Simulation summary

N2SiZr (P4/mmm, #123)
functional: MACE-MPA-0 (machine-learned potential)
bulk modulus K: 238 GPa

ordered Sc0.5Al0.5N (C2/m, #12)
functional: GGA-PBEsol
unit cell dimension a: 10.03 Å
b: 3.022 Å
unit-cell parameter c: 5.259 Å
density ρ: 4.225 g cm⁻³
mean distance to the closest neighbouring atom: 2.093 Å
interaxial angle β in the conventional cell: 99.47 degrees

ScGaO3 (C2/m), -1% uniaxial strain along [100]
functional: GGA-PBEsol
strain-induced change in total energy: 0.618 meV atom⁻¹
σ (uniaxial, tension positive): -1.514 GPa

ordered Si0.5Sn0.5 (Pm-3m, #221)
functional: PW91
remark: doubtful
N(E) within ~0.2 eV of EF: 0.560 states/eV per atom

CaLu2FeO6 (R-3)
functional: MACE-MPA-0 (machine-learned potential)
bulk modulus K: 96 GPa

Cd2S2SeZn (P3m1, #156)
functional: HSE06 hybrid DFT
calculated direct band gap: 1.605 eV

HfTa3 (Cmmm, #65), +1.5% uniaxial deformation along [001]
functional: CHGNet 0.3.0 (machine-learned potential)
strain-induced change in total energy: 0.982 meV atom⁻¹
σ (uniaxial, tension positive): 1.137 GPa

AlInO4Zn (R3m, #160)
functional: GGA-PBE
unit cell dimension a: 3.292 Å
unit-cell parameter c: 25.92 Å
density ρ: 5.552 g cm⁻³
mean distance to the closest neighbouring atom: 1.968 Å